Calculated properties

We ran HSE06 on TlRhSe2 (R-3m) and found that its calculated bandgap is 0.0 eV. We ran r2SCAN on Be7GeN6 (R-3m) (window: 100 350) and found that its frequency of the strongest IR mode between 100 and 350 cm⁻¹ is 246 cm-1, its IIR of the most intense line in the range 100–350 cm⁻¹ is 1785 km/mol per formula unit, its total IR intensity per unit volume between 100 and 350 cm⁻¹ is 19.97 km/mol per Å³, its fraction of the full-spectrum IR intensity in the strongest line between 100 and 350 cm⁻¹ is 11 % and its frequency of the highest optical mode at q = 0 neglecting LO–TO splitting is 1009 cm-1. We ran r2SCAN on YTiNbO6 (P21/m) and found that its V/N is 12 A^3/atom. When Ni2CdIn8 (Cmmm) is calculated with r2SCAN, the density is 6.94 g cm⁻³, the energy of cohesion is 2.76 eV per atom and the DOS at the Fermi level is 0.19 per eV per atom. We ran r²SCAN+rVV10 on RbHgI3 (Ama2) and found that its calculated bandgap is 1.9 eV. We ran r2SCAN on Mg6HgCd2 (P-62m) and found that its total magnetic moment per atom is 0.0 Bohr magnetons per atom. We ran r²SCAN+rVV10 on Ba3Cd2As4 (C2/m) and found that its density is 5.87 g cm⁻³, its E_compound − E_competing phases is -9 meV/atom, its energy of cohesion is 3.46 eV per atom and its DOS at the Fermi level is 0.08 per eV per atom. We ran PBEsol, quasi-harmonic to first order on YAlSi (Cmcm) and found that its orientationally averaged linear TEC α at T = 300 K (GGA-PBEsol) is 11.0 ×10⁻⁶ K⁻¹, its mean linear CTE (300–1000 K, PBEsol) is 11.9 ×10⁻⁶ K⁻¹ and its PBEsol Grüneisen parameter γ at 300 K is 1.55. When Cs3NiH4F (P4/mmm) is calculated with the Bethe-Salpeter equation (on r²SCAN's bands), the lowest singlet exciton binding energy from the Bethe–Salpeter equation is 0.724 eV, the energy of the first bright exciton relative to the lowest singlet exciton is 0.000 meV, the total oscillator strength density of the lowest-lying bright exciton is 0.46 per nm³, the first bright exciton's oscillator strength in its most strongly absorbed polarisation is 1.4 per nm³ and the singlet–triplet energy gap ΔEST is 521.9 meV. When ordered Na0.5Li0.5O (P63/mmc) is calculated with r2SCAN, the calculated smallest direct band-gap energy Eg,dir is 2.26 eV. When Au2Tl2Br (I4/mmm) is calculated with r²SCAN+rVV10, the E_form is -0.3 eV per atom. When Zn3Ge2Te5 (P3m1) is calculated with r²SCAN+rVV10, the V/N is 28 A^3/atom. We ran r2SCAN on Bi2MgO3(TeO3) (R3) and found that its calculated bandgap is 2.9 eV. We ran r²SCAN+U on BiCrF6 (R-3) (remark: the magnetic order is undecided) and found that its largest atom-resolved magnetic moment is 2.39 μ_B, its net magnetization is 0.39 T and its ferromagnetic stabilization energy relative to the lowest competing magnetic order is 0.0 meV per magnetic atom. We ran r2SCAN on CaZn2AsP (P3m1) and found that its high-frequency dielectric constant ε∞ (r2SCAN) is 10.20. When anti-CdI2-type Ti2O is calculated with r2SCAN, the total magnetic moment per atom is 0.0 Bohr magnetons per atom.